Simulation summary

| formula | symmetry | case | method | remark | γ_surf [J/m²] |
|---|---|---|---|---|---|
| CsNa2Bi | P-3m1 | (10-10) surface, 9.7 Å film | r²SCAN+SOC | doubtful: it includes the strain energy of another functional's geometry | 0.28 |